[r2SCAN+rVV10] K8OF3 (No. 166): magnetic moment per atom = 0.00 μ_B/atom
[r2SCAN+rVV10] CdGe5Te6 (No. 8): magnetic moment per atom = 0.00 μ_B/atom
[r²SCAN] ReAl2 (I4/mmm): magnetic moment per atom = 0.28 μ_B/atom
[r²SCAN] BaNiSn4 (Cmcm): magnetic moment per atom = 0.00 μ_B/atom
[r²SCAN] PbBa8P4 (No. 82): magnetic moment per atom = 0.15 μ_B/atom
[r2SCAN+rVV10] IrRh3Ca2 (No. 166) (remark: the magnetic order is undecided): magnetic moment per atom = 0.12 μ_B/atom
[HSE] InTiTaO6 (Pc): magnetic moment per atom = 0.00 μ_B/atom
[r²SCAN] YZn4Al4P8 (P3m1): magnetic moment per atom = 0.00 μ_B/atom
[r²SCAN] PbCs2GeCl6 (No. 7): magnetic moment per atom = 0.00 μ_B/atom
[r2SCAN+rVV10] AlRbS2 (No. 140): magnetic moment per atom = 0.00 μ_B/atom
[r2SCAN+rVV10] Au4PdCs6H18 (No. 139): magnetic moment per atom = 0.00 μ_B/atom
[r²SCAN] Ca2Ta2O7 (P21): magnetic moment per atom = 0.00 μ_B/atom